Computed values

crystal	functional	remark	theoretical E$_{Tauc}$ [eV]	real part of the refractive index at 633 nm
amorphous Hf80Al20 oxynitride with 48% N	r2SCAN with HSE06's shift	a learned potential made the glass	3.31	2.387
amorphous Hf oxynitride with 49% N	r2SCAN with HSE06's shift	a learned potential made the glass	3.26	2.487